## La2GeO4Se [Pbcm]
r2SCAN shifted to the HSE06 gap results
refractive index along the a axis at 589 nm: 2.32
n_b(589 nm): 2.26
refractive index at 589 nm for light polarized along c: 2.28

## LiAuF5 [P-1]
r2SCAN shifted to the HSE06 gap results
index of refraction at 589 nm for light polarized 24° from the c-axis: 1.71
index of refraction at 589 nm along a principal axis tilted 48° from b: 1.73
index of refraction at 21° to the a-axis for a wavelength of 589 nm: 1.77

## Ca3PbTe4 [Cmmm]
r2SCAN shifted to the HSE06 gap+SOC results
refractive index along the a axis at 589 nm: 3.19
n_b(589 nm): 3.13
refractive index at 589 nm for light polarized along c: 3.30

## sodium cobalt carbonophosphate [P21]
r2SCAN+U shifted to the HSE06 gap results
n_b(589 nm): 1.56
index of refraction at 5° to the a-axis for a wavelength of 589 nm: 1.61
principal refractive index at 589 nm (axis nearly normal to the ab plane): 1.64